1. SnCdSb2 (#160), -4.5% biaxial strain parallel to (0001): PBEsol strain normal to the (0001) plane 4.167 %
2. Pb6S5Se (#164), -1.2% biaxial strain parallel to (0001): PBE strain normal to the (0001) plane 1.194 %
3. LiNaTe2 (#194), +0.75% biaxial strain parallel to (0001): PBEsol strain normal to the (0001) plane -0.188 %
4. 24R-silicon carbide (#160), -0.75% biaxial strain parallel to (0001): PBEsol strain normal to the (0001) plane 0.161 %
5. NbMoSe4 (#187), +1.6% biaxial strain parallel to (0001): PBE+D3(BJ) strain normal to the (0001) plane -0.672 %
6. calcite-type manganese carbonate, -1% biaxial strain parallel to (0001): PBE strain normal to the (0001) plane 1.145 %
7. Al7P3As2Sb2 (#160), -1.5% biaxial strain parallel to (0001): r2SCAN strain normal to the (0001) plane 0.736 %
8. CdHgSSe (R3m), -3% biaxial strain in the (0001) plane: PBEsol strain normal to the (0001) plane 2.809 %
9. Pt2Si3 (#194), +2.4% biaxial strain parallel to (0001): PBE strain normal to the (0001) plane -1.245 %
10. RuNi (#166), +1.2% biaxial strain parallel to (0001): PBEsol strain normal to the (0001) plane -0.679 %
11. LiMgPt4 (P-6), +3.6% biaxial strain in the (0001) plane: PBEsol strain normal to the (0001) plane -2.651 %
12. Mg2PBr (#156), -2.4% biaxial strain parallel to (0001): PBE strain normal to the (0001) plane 1.122 %
13. MoSeTe (#187), +1% biaxial strain parallel to (0001): rev-vdW-DF2 strain normal to the (0001) plane -0.493 %
14. Sn2GeTe3 (#164), -2% biaxial strain parallel to (0001): PBEsol strain normal to the (0001) plane 1.945 %
15. NiMoP2 (#164), -1.6% biaxial strain parallel to (0001): PBEsol strain normal to the (0001) plane 1.409 %
16. Zn2PCl (#156), +0.75% biaxial strain parallel to (0001): PBE+D3(BJ) strain normal to the (0001) plane -0.432 %
17. NbW4MoC6 (P-6m2), -1% biaxial strain in the (0001) plane: PBEsol strain normal to the (0001) plane 0.380 %
18. NbTiCrN3 (#156), -3% biaxial strain parallel to (0001): PBE strain normal to the (0001) plane 2.879 %
19. GaAl2N3 (P3m1), +1% biaxial strain in the (0001) plane: PBE strain normal to the (0001) plane -0.363 %
20. molybdenum phosphide (#187), +1.2% biaxial strain parallel to (0001): PBEsol strain normal to the (0001) plane -0.733 %
21. 2H-copper gallium oxide, +1.5% biaxial strain parallel to (0001): PBE strain normal to the (0001) plane -0.610 %
22. Mo3AlC2 (P63/mmc), -1.2% biaxial strain in the (0001) plane: r2SCAN strain normal to the (0001) plane 1.079 %
23. InGaPSb (P3m1), -1.2% biaxial strain in the (0001) plane: PBE strain normal to the (0001) plane 0.508 %
24. Ge2Ga2Te5 (#164), -2% biaxial strain parallel to (0001): rev-vdW-DF2 strain normal to the (0001) plane 1.982 %
25. ScGe2SbTe5 (#156), -1% biaxial strain parallel to (0001): rev-vdW-DF2 strain normal to the (0001) plane 0.793 %
26. CdGa2SnO6 (P-3m1), -1% biaxial strain in the (0001) plane: PBE+D3(BJ) strain normal to the (0001) plane 2.170 %
27. Ta2HfC3 (#164), -2.4% biaxial strain parallel to (0001): PBE strain normal to the (0001) plane 1.662 %
28. copper chromium disulfide (#160), +2% biaxial strain parallel to (0001): r2SCAN strain normal to the (0001) plane -1.232 %
29. MoNbSSe3 (#156), -0.5% biaxial strain parallel to (0001): rev-vdW-DF2 strain normal to the (0001) plane 0.191 %
30. hcp silver, -2.4% biaxial strain parallel to (0001): PBE strain normal to the (0001) plane 1.997 %
31. Na6S5O (P31m), -1.5% biaxial strain in the (0001) plane: PBEsol strain normal to the (0001) plane 0.510 %
32. CSi3 (#160), +2.4% biaxial strain parallel to (0001): PBE strain normal to the (0001) plane -1.177 %